Within DFT-PBEsol, MnCoPd3Fe3 in P-4m2, tetragonal is found to have a calculated E_gap of 0.00 eV.
Within MACE-MPA-0 (machine-learned potential), Pb2TiSnO6 in P4/mmm, tetragonal (remark: without LO-TO splitting) is found to have a maximum zone-center phonon frequency (no LO-TO splitting) of 704 cm⁻¹.
Within MACE-MPA-0 (machine-learned potential), CdZnS2 in P3m1 (on the lattice of CdZnSe2) is found to have a K_0 of 25 GPa.
Within DFT-PBE, Mg2CdZnO4 in Pm, monoclinic is found to have a ΔE_f of -1.92 eV/atom.
Within DFT (LDA), CrMnV2O7 in C2 is found to have a ΔE_f of -2.51 eV/atom.
A 2D sheet of SnPtS4 was studied in DFT-r2SCAN, where its ionisation energy equals 6.40 eV.
LaRu3Si2 in P6/mmm, hexagonal was studied in optB86b-vdW, where its DOS near E_F (about ±0.2 eV) equals 0.882 states/eV per atom.
Fe2NiNO in I4mm, tetragonal (-2.4% biaxial strain in the (100) plane) was studied in SevenNet-0 (machine-learned potential), where its atomic volume equals 9.4 Å^3/atom.